Calculated properties

α-RuP4 (P21/c), holes by HSE06 + SOC -> absolute Seebeck coefficient S(T = 600 K) at doping level N = 1e+18 cm⁻³ 680 μV K⁻¹, absolute Seebeck coefficient S(T = 600 K) at doping level N = 1e+19 cm⁻³ 482 μV K⁻¹, absolute Seebeck coefficient S(T = 600 K) at doping level N = 1e+20 cm⁻³ 288 μV K⁻¹, absolute Seebeck coefficient S(T = 600 K) at doping level N = 1e+21 cm⁻³ 118 μV K⁻¹